Simulation summary

Formula, Symmetry, Case, Method, Result
Hf2ZrMoN4, "P3m1, No. 156", shear strain of +3.6% between the [1-100] and [0001] directions, PBEsol, ⟨dNN⟩ 2.206 Å; minimum first-shell distance around Zr 2.290 Å; longest Zr bond length in the first coordination shell 2.382 Å
LuAgSn, "P-62m, No. 189", cell parameters taken from ScAgSn, r²SCAN, ⟨dNN⟩ 2.847 Å; avg. NN distance at the Lu site (15 neighbors) 3.334 Å